DFT results

Compound; Space group; Functional; Result
ordered Hf0.25Zr0.25Ti0.5O2; No. 21; DFT-r2SCAN; "lattice constant a 5.507 Å; lattice constant b 10.11 Å; lattice constant c 5.507 Å; density 5.343 g/cm³; mean distance to the nearest neighbour 1.985 Å; shortest distance from Hf to its first shell of neighbours 2.015 Å"
Ge1 O2 Pb1; No. 8; rev-vdW-DF2; "density 7.387 g/cm³; mean distance to the nearest neighbour 2.000 Å; lattice constant a 4.977 Å; lattice constant b 4.860 Å; lattice constant c 11.60 Å; β of the conventional cell 92.20 °"